Calculated properties

Compound & Space group & System & Method & Volume per atom [A^3/atom] \\
\hline
TiTaMnNi & #216 & +0.5% biaxial strain parallel to (001) & DFT (PBEsol) & 13.5 \\